Calculated properties

| formula | space group | theory | computed band gap [eV] | experimental value |
|---|---|---|---|---|
| Ag₆CdCl₈ | Fm3̄m | r2SCAN+rVV10 | 1.61 | - |
| Nb₂MoO₆ | P4₂/mnm | HSE06 | 0.80 | - |
| Ra₃SrTi₄O₁₂ | I4mm | HSE06 | 3.35 | - |
| W₁₅Mo₁₆Fe | F4̄3m | r2SCAN | 0.00 | - |
| Pb2VO2(SeO3)2Cl | P21 | evGW0 | 3.73 | Pb2VO2(SeO3)2Cl (monoclinic): band gap 2.41 eV |
| SrCu2GeS4 | P3221 | HSE06 | 2.37 | SrCu2GeS4 (trigonal): band gap 2.8 eV |
| Ca₈Mg₈ZrO₄(AsO₄)₇F₈ | C2 | r2SCANh | 1.75 | - |
| Tl₃VO₄ | Imm2 | DD-r2SCANH with spin-orbit coupling | 3.54 | - |
| Na₆MgO₄ | P6₃mc | r2SCAN+rVV10 | 2.84 | - |
| AgHg₂GaTe₄ | I4̄ | HSE06 | 0.51 | - |
| ZrV₃O₉ | P1̄ | r2SCAN+U | 1.54 | - |
| Ba₃BiO | Pm3̄m | r2SCAN | 0.00 | - |
| RuZn₁₆Sn₁₅Sb₁₆As₁₆ | P1 | HSE06 | 0.72 | - |
| Cd₂P₂Se₆ | R3̄ | HSE06 | 2.14 | band gap 2.28 eV (rhombohedral) |
| AlHf3N2 | P63/mmc | PBEsol | 0.00 | - |
| Cu₂BeSiTe₄ | I4̄2m | HSE06+D3 | 0.91 | - |